[r2SCAN on a learned potential's geometries] an extra B atom in amorphous Al60Ti40, mean over cells (remark: a learned potential made the glass): average hop length on the easiest percolating route = 1.9 Å
[r2SCAN on a learned potential's geometries] an extra H atom in amorphous Ru72B28, mean over cells (remark: a learned potential made the glass): average hop length on the easiest percolating route = 1.4 Å